First-principles data

compound & system & method & remark & ⁵³Cr quadrupole coupling constant [MHz] \\
\hline
cubic indium sesquioxide & point defect Cr$_\text{In}$, charge 0, spin 3/2, on the In site with 6 O at a mean 2.18 Å, about S6 symmetry, nucleus: Cr with 6 O at 2.05 Å, part of the defect and with the most spin & DD-PBE0 on HSE06 geometries & not checked against measurements & -3.91 \\